Calculated properties

formula  space group  case  theory  remark  result
θ-Al2O3  C2/m  Hf on Al's site next to Si on Al's site, charge +1, spin 1/2, on the Al site with 4 O at a mean 1.77 Å and the Al site with 6 O at a mean 1.93 Å, about Cs symmetry, nucleus: O with 3 Al at 1.78 to 1.84 Å, 3.14 Å from the atom with the most spin  r2SCAN on HSE06 geometries  this charge is never the stable one; in a test radical the isotropic part was over 25% off the all-electron value  ¹⁷O Fermi contact term -107 MHz; ¹⁷O anisotropic HFCC A_aniso (A∥ = A_iso + 2A_aniso) -10.2 MHz
monoclinic hafnium oxide  P2_1/c  (Al_Hf + W_Hf) complex, charge -2, spin 3/2, about C1 symmetry, nucleus: O with 3 Hf at 2.07 to 2.12 Å, 2.8 Å from the atom with the most spin  PBEsol on HSE06 geometries  -  ¹⁷O Fermi contact term -11.3 MHz; ¹⁷O anisotropic HFCC A_aniso (A∥ = A_iso + 2A_aniso) -1.57 MHz; oxygen-17 quadrupole coupling constant (QCC) 1.56 MHz; Voronoi spin population of the atom 0.054 electrons
monoclinic zirconia  P2_1/c  (Ga_Zr + Nb_Zr) complex, charge +1, spin 1/2, about C1 symmetry, nucleus: O with 1 Ga at 2.15 Å and 2 Zr at 2.27 to 2.31 Å, with the most spin  hybrid DFT (HSE06)  a lower, rearranged state exists  ¹⁷O Fermi contact term -48.9 MHz; ¹⁷O anisotropic HFCC A_aniso (A∥ = A_iso + 2A_aniso) -130 MHz; oxygen-17 quadrupole coupling constant (QCC) -14.5 MHz; ηQ 0.26; Voronoi spin population of the atom 0.893 electrons; PAW-sphere s spin population of the atom 0.013 electrons
hafnon (hafnium silicate)  -  (Ti_Hf + H_i) complex, charge 0, spin 1/2, about C1 symmetry, nucleus: O with 1 Si at 1.61 Å, 1 Ti at 2.09 Å and 1 Hf at 2.21 Å, 2.09 Å from the atom with the most spin  PBEsol on HSE06 geometries  -  ¹⁷O Fermi contact term 6.62 MHz; ¹⁷O anisotropic HFCC A_aniso (A∥ = A_iso + 2A_aniso) -2.37 MHz; oxygen-17 quadrupole coupling constant (QCC) 2.83 MHz; Voronoi spin population of the atom 0.024 electrons
HfZrO4 (HZO)  Pc  (Sc_Hf + Ti_Hf) complex, polar orthorhombic phase, Hf and Zr in alternate (001) planes, charge 0, spin 1/2, about C1 symmetry, nucleus: O with 1 Sc at 2.16 Å, 1 Ti at 2.16 Å, 1 Zr at 2.28 Å and 2 O at 2.40 to 2.48 Å, with the most spin  PBEsol on HSE06 geometries  a lower, rearranged state exists  ¹⁷O Fermi contact term -26.0 MHz; ¹⁷O anisotropic HFCC A_aniso (A∥ = A_iso + 2A_aniso) -86.2 MHz; oxygen-17 quadrupole coupling constant (QCC) -8.58 MHz; Voronoi spin population of the atom 0.583 electrons
β-gallium oxide  -  K_Ga, charge +1, spin 3/2, on the Ga site with 4 O at a mean 1.84 Å, about C1 symmetry, nucleus: O with 3 Ga at 1.86 to 2.05 Å, 5.41 Å from the atom with the most spin  DD-PBE0 on HSE06 geometries  a lower, rearranged state exists  ¹⁷O Fermi contact term -17.8 MHz; ¹⁷O anisotropic HFCC A_aniso (A∥ = A_iso + 2A_aniso) -11.3 MHz; oxygen-17 quadrupole coupling constant (QCC) 2.14 MHz; Voronoi spin population of the atom 0.197 electrons
cubic yttrium oxide  -  (N_O + N_O) complex, charge +2, spin 1, about C2 symmetry, nucleus: O with 4 Y at 2.22 to 2.35 Å, 3.03 Å from the atom with the most spin, mean of 2 alike  r2SCAN on HSE06 geometries  in a test radical the isotropic part was over 25% off the all-electron value  ¹⁷O Fermi contact term 0.76 MHz; ¹⁷O anisotropic HFCC A_aniso (A∥ = A_iso + 2A_aniso) -0.13 MHz
periclase (magnesium oxide)  -  (N_O + Na_Mg) complex, charge +3, spin 1/2, about C1 symmetry, nucleus: O with 1 N at 1.36 Å, 3 Mg at 2.12 to 2.34 Å and 1 Na at 2.21 Å, 1.36 Å from the atom with the most spin  PBEsol on HSE06 geometries  -  ¹⁷O Fermi contact term -7.57 MHz; ¹⁷O anisotropic HFCC A_aniso (A∥ = A_iso + 2A_aniso) -28.6 MHz; oxygen-17 quadrupole coupling constant (QCC) -12.3 MHz; Voronoi spin population of the atom 0.164 electrons
A-lanthanum oxide  -  Cr_La, charge 0, spin 3/2, about Cs symmetry, nucleus: O with 1 Cr at 1.86 Å and 3 La at 2.37 to 2.39 Å, 1.86 Å from the atom with the most spin  r2SCAN on HSE06 geometries  in a test radical the isotropic part was over 25% off the all-electron value  ¹⁷O Fermi contact term -1.04 MHz; ¹⁷O anisotropic HFCC A_aniso (A∥ = A_iso + 2A_aniso) 3.31 MHz
anatase TiO2  I41/amd  vanadium (V, which isn't a vacancy) on Ti's site, charge -1, spin 1, about C2v symmetry, nucleus: O with 2 Ti at 1.85 to 1.93 Å and 1 V at 2.01 Å, 2.01 Å from the atom with the most spin, mean of 2 alike  PBEsol on HSE06 geometries  -  ¹⁷O Fermi contact term 1.33 MHz; ¹⁷O anisotropic HFCC A_aniso (A∥ = A_iso + 2A_aniso) -1.50 MHz; oxygen-17 quadrupole coupling constant (QCC) -1.24 MHz; Voronoi spin population of the atom 0.024 electrons
tetragonal strontium titanate  I4/mcm  Cr_Ti, charge 0, spin 1, about C1 symmetry, nucleus: O with 1 Cr at 1.81 Å, 1 Ti at 2.12 Å and 2 Sr at 2.63 to 2.67 Å, 1.81 Å from the atom with the most spin  hybrid DFT (HSE06)  some of the distortion may be the host's own  ¹⁷O Fermi contact term 2.62 MHz; ¹⁷O anisotropic HFCC A_aniso (A∥ = A_iso + 2A_aniso) -6.81 MHz; Voronoi spin population of the atom -0.009 electrons; PAW-sphere s spin population of the atom -0.001 electrons; local p-channel spin population (PAW-sphere projection) -0.020 electrons